The ligand transfer F* + Si(CH3)4 → CH3* + SiF(CH3)3, which hands CH3 to a top Al atom (originally bonded to 5 F) on (11$\bar{2}$0) facet of α-AlF$_3$ (1.39 nm² slab cell) was studied in r²SCAN+rVV10, where its bond distance of the new C–Al bond in the final state equals 1.93 Å.
The ligand transfer F* + Zn(CH3)2 → CH3* + ZnF(CH3), which hands CH3 to a top Al atom (originally bonded to 3 O and 3 F) on fluorinated α-Al$_2$O$_3$ (0001) surface with an F coverage of 15.3 nm⁻² (1.37 nm² slab cell) was studied in r²SCAN+rVV10 (remark: a surface atom is also pulled from its site; the product has a lower form), where its bond distance of the new C–Al bond in the final state equals 1.91 Å.